Ti₃Fe₃AsP₂ (P6̄2m, No. 189); PBEsol+DMFT; calculated band gap 0.00 eV
RuCo7Si8 (R3), neutral Co vacancy (site 2 of 3), 32-atom cell; GGA-PBEsol; density of states within about 0.4 eV of the Fermi level 0.474 states/eV per atom
Fe₂Co₃Ge (P3̄m1, No. 164), neutral Co_Fe, 36-atom cell; GAM (remark: doubtful); density of states within about 0.4 eV of the Fermi level 0.591 states/eV per atom; spin polarisation near the Fermi level -50.92 %
Sr₂PbGe₂ (Cmmm, No. 65), neutral Oᵢ, 30-atom cell; MVS; density of states within about 0.4 eV of the Fermi level 0.308 states/eV per atom